{"compound": "a bilayer of MoSSe (S-Mo-Se from the bottom) on MoSSe (Se-Mo-S from the bottom) sliding from AbA BcB to AbA CaC stacking", "system": "under a vertical pressure of 1 GPa, sites lettered from the bottom, anions in capitals", "method": "rev-vdW-DF2", "remark": "not checked against measurements; sensitive to the choice of valence shells", "interlayer sliding barrier [meV per unit cell]": 24.11, "E_barrier/A for interlayer sliding [meV/Å^2]": 2.672, "theoretical shear strength for interlayer slip [MPa]": 724}